Li-Sr-Ca compound Li6SrCa6 [Immm]
functional: r2SCAN
magnetization M: 0.00 μB/atom

tantalum rhenium boride Ta3Re2B2 [Cmmm], (010) slab
functional: r2SCAN
specific surface energy: 3.52 J m⁻²